Compound	System	Method	Remark	Workfunction [eV]
CuO	2D sheet	DFT-LDA	-	5.3
ordered SnS0.5Se1.5	2D sheet, at the lattice parameters of W2SSe3	GGA-PBEsol	doubtful: a control may not isolate what it is meant to, or may not be quite as described	5.7
WCoS2Br2	2D sheet	GGA-PBE	doubtful	4.9
FeMgClBr3	2D sheet	GGA-PBEsol	-	5.2
NbSSe	2D sheet	DFT-LDA	doubtful	5.9
C	2D sheet, -1% in-plane biaxial strain	HSE	doubtful	4.2
VSSe	2D sheet, at the lattice parameters of MoSSe	GGA-PBEsol	-	5.7
CdO	sheet	DFT-LDA	-	4.2
TiSSe	2D sheet	r²SCAN	doubtful	5.5
HfSnS3Se	sheet	GGA-PBEsol	doubtful	6.3
ReWO6	2D sheet	GGA-PBEsol	doubtful	5.9
ordered ReS1.5Se0.5	2D sheet	HSE	doubtful: this k-mesh is coarse for a metal	4.4
WTe2	2D sheet	optB86b-vdW	-	4.6
MoReS4	sheet, -2.4% biaxial strain in its plane	GGA-PBE	-	4.5
Zr2Sn2SSe7	sheet	GGA-PBEsol	-	5.9
NbSTe	sheet	r²SCAN	doubtful	5.1
VTa3Se8	2D sheet	DFT-LDA	-	5.1
Ga2Se2Te	2D sheet	HSE	doubtful: this k-mesh is coarse for a metal	5.4
TaSnS2Te2	2D sheet	PBEsol+SOC	-	4.9
HfSnS2Se2	sheet, +0.8% biaxial strain in its plane	GGA-PBE	-	6.2
TaHfSe2Te2	2D sheet	r²SCAN	doubtful	4.4
WSeTe	2D sheet	GGA-PBEsol	-	4.6
ZrSe2	sheet, on the lattice of ZrS2	DFT-LDA	-	5.5
SnNbS4	2D sheet	r²SCAN	-	5.7